Computed values

- PtIrNi2Al4 [Amm2]: DFT-r2SCAN density of states within about 0.2 eV of the Fermi level 0.342 states/eV per atom
- ZrW2SeS5 [Cm]: OFR2 density of states within about 0.2 eV of the Fermi level 0.607 states/eV per atom
- orthorhombic CaCuO$_2$ [No. 65], under uniaxial strain of +1.5% in the [001] direction: DFT (LDA) density of states within about 0.2 eV of the Fermi level 0.270 states/eV per atom
- monoclinic Zr$_5$Fe [No. 12]: DFT-PBEsol density of states within about 0.2 eV of the Fermi level 1.168 states/eV per atom